Calculated properties

Crystal & Symmetry & Case & Theory & Remark & Result \\
\hline
In4SSe3 & - & antimony substitutional on selenium (site 3 of 3) in a sheet, 1 in 12 & r²SCAN & - & net spin moment of the cell 1 μB; largest spin moment on one atom 0.283 μB \\
Br4KRb2Tl & #10 & neutral bromine-site vacancy (next to 2 K, 3 Rb and 1 Tl), 32-atom cell & LDA & - & net spin moment of the cell 1 μB; largest spin moment on one atom 0.425 μB \\
Be3Zn4Te7 & R3m & Bi substituting for Te (site 5 of 7), 3.57% Bi & PBEsol & doubtful & net spin moment of the cell 0.364 μB; largest spin moment on one atom 0.048 μB \\
Sr3IrO6 & P21/c & Y substituting for Sr (8-fold site), 1 in 12 & PBEsol & not the ground state; doubtful: the cell isn't fully relaxed & net spin moment of the cell 5.035 μB; largest spin moment on one atom 1.193 μB \\
Fe3C & R-3c & B substituting for C, 1 in 8 & HSE06 & - & net spin moment of the cell 58.42 μB; largest spin moment on one atom 2.555 μB \\
Al5In3N8 & #8 & magnesium substitutional on aluminum (site 4 of 5), 1 in 10 & HSE06 & doubtful & net spin moment of the cell 1 μB \\
Sr2PbO4-type cadmium stannate & - & rhenium substitutional on tin, 1 in 4 & PBEsol & doubtful: the moment doesn't fit the electron count, so bands are partly filled on this k-mesh & net spin moment of the cell 2.5 μB; largest spin moment on one atom 1.265 μB \\
SbTe & #164 & rhenium substitutional on antimony (site 2 of 3), 1 in 18 & PBEsol & doubtful & net spin moment of the cell 0.049 μB; largest spin moment on one atom 0.016 μB \\